Computed values

At the SCAN level, ZrCrSi4C6 [Pmm2] (-3% uniaxial strain along [001]) shows a net magnetization of 0.16 μB/atom. According to DFT (r2SCAN), Cd2AgCe [P42/mmc] has a net magnetization of 0.36 μB/atom.